First-principles data

r²SCAN run on NbCu2KSe4 (Ama2, no. 40) finished: bulk modulus = 23 GPa
r²SCAN run on V4C3 (Cmmm, no. 65) finished: bulk modulus = 257 GPa
r²SCAN+rVV10 run on 1T-ZrTe2 finished: bulk modulus = 27 GPa
r²SCAN run on PtNi2B (Pnma, no. 62) finished: bulk modulus = 252 GPa
r²SCAN run on orthorhombic CoTe2 (Pnnm) finished: bulk modulus = 75 GPa
r²SCAN run on Co2Fe5 (C2/m, no. 12) finished: bulk modulus = 194 GPa
r²SCAN run on SrUO4 (R-3m) finished: bulk modulus = 147 GPa
r²SCAN run on CaPt2AlSi (P4/nmm) finished: bulk modulus = 126 GPa